Crystal  Case  Theory  Remark  Result
polar orthorhombic Hf₀.₅Zr₀.₅O₂ (space group 29) with cation-site Gd at 6.25% and compensating O vacancies on 1.56% of the O sublattice  film orientation (111), +1% biaxial strain, Hf₁₅Zr₁₅Gd₂O₆₃ simulation cell, one quasi-random structure  r2SCAN+rVV10  not checked against measurements  ⟨ε^S⟩, static relative permittivity 24.3; low-frequency dielectric constant along the growth direction at constant strain 23.4; mean high-frequency relative permittivity 4.83; long-axis (a) static dielectric constant, strain-clamped 20.7; clamped static relative permittivity along b 25.6; ε_33^S (static, polar axis c) 26.7
the aqueous cleavage of the Si-N bond of Si(CH3)2(NH2)-NHSiH3 (a cluster model of SiCN) by H3PO4  3 further explicit waters, etchant at 1 mol/L, associative path  ωB97M-V/C-PCM//B3LYP-D4  this method missed its lab check; ωB97M-V's Si-N barriers are far below those from measured etch rates  ΔG‡ at 25 °C (maximum rise in G from the reactants or any prior minimum) 28.9 kJ mol⁻¹; log10 k (Eyring, per bond, k in s⁻¹, 25 °C, 1 M etchant) 7.7
NH2 adsorbed on bare TiN(100)  coverage 0.86 per nm², intact  r2SCAN+rVV10  -  Bader charge on the adsorbate (net, positive for electron loss) -0.56 e; ΔΦ 0.07 eV; size of the Hirshfeld-partitioned spin moment on the adsorbed species 0.00 μ_B
H_W in the outermost atomic layer of W(110)  H sits at the side of the vacancy, whose formation is included  rev-vdW-DF2  metastable, as the impurity lies lower away from the site  height of H relative to the top atomic plane of the clean surface 0.87 Å; off-site relaxation distance of hydrogen 1.70 Å; r(H–nearest W) 1.91 Å; Bader net atomic charge Q(H) -0.43 e; greatest distance moved by a host atom 0.09 Å
perovskite BiScO3  stress-free, space group R3c, pseudocubic axes a ≤ b ≤ c, single domain at 0 K and fixed strain  r2SCAN+rVV10 with PBEsol's Born charges and ε∞  not checked against measurements; the cell is polar, so this may be a frozen ferroelectric's response  smallest principal component of the static permittivity tensor 28.4; intermediate principal static relative permittivity 49.4; static relative permittivity ε_r (maximum principal value) 49.8
polar Pca2₁ phase of HfO₂ with 6.25 cat.% Ti  Hf₃₀Ti₂O₆₄ SQS (one configuration), (111) film strained biaxially by +2%, collective polarization reversal, anions crossing the cation planes, Pbcm-mediated  r2SCAN+rVV10  -  volume per cation at the transition state 33.00 Å3; calculated energy gap (at the transition state) 3.4 eV
gas-phase negative ion formation via e⁻ + GeH₂(CO) → GeH(CO)⁻ + H  -  PBE0-D3(BJ)//ωB97X-D3(BJ)  not checked against measurements  thermochemical reaction threshold ΔE(0 K) 1.28 eV
C3≡Si• dangling bond near the SiO₂/4H-SiC(112̄0) interface  site 0.8 Å into 4H-SiC from slab interface 1  HISS  one site in one model; the same calculation in HSE06 failed its lab check  effective correlation energy U for defect charge q = 0 1.48 eV
the gas-phase reaction SiBr2(CH3)2 → SiBr(CH2)(CH3) + HBr  -  optB88-vdW//PBE0-D3(BJ)  the same calculation in ωB97M-V missed its lab check on main-group barriers; the saddle lies below the separated products  ΔH‡ at 298 K for one step 275.5 kJ mol⁻¹
cerium-doped HfO₂, antipolar orthorhombic phase (Pbca), dopant concentration 6.25% of cation sites  coherent with the (001) plane of the polar phase at 0% biaxial strain, in its own most stable orientation, one SQS supercell (Hf₃₀Ce₂O₆₄)  HSE06 on r2SCAN+rVV10 geometries  not checked against measurements  calculated energy gap (counting any defect levels) 4.2 eV
reaction Al(N(CH3)2)3* + Ni(tmeda)Cl2* → Al(N(CH3)2)3Cl* + Ni(tmeda)Cl* on Al/Ni-terminated NiAl(110)  tmeda: tetramethylethylenediamine  optB88-vdW//rev-vdW-DF2  this method puts whole depositions too far uphill  ΔE_rxn (species adsorbed separately) -0.84 eV
otherwise H-passivated Si(001)-(2×1) surface  band of the rock of SiH3 bonded to Ge (4 modes per cell) at the reacting site after the step Si2H6(g) → SiH3* + SiH3* (at neighbouring atoms of two dimers in one row (bare Ge and bare Ge)), 2.4 nm² supercell  GGA-PBEsol  the product may have lower forms  harmonic vibrational frequency (intensity-weighted average) 476 cm^-1